Ra2ReF8 (space group C2/m) by r2SCAN -> distance to the next valence band of its spin 0.00 eV, distance to the valence top of the other spin 2.53 eV